{"compound": "Li3TlF6", "space_group": "P21/c, No. 14", "method": "HSE06 hybrid DFT", "calculated electronic band gap [eV]": 5.42}
{"compound": "Li2CaBr4", "space_group": "C2/m", "method": "r2SCAN meta-GGA", "calculated electronic band gap [eV]": 5.09}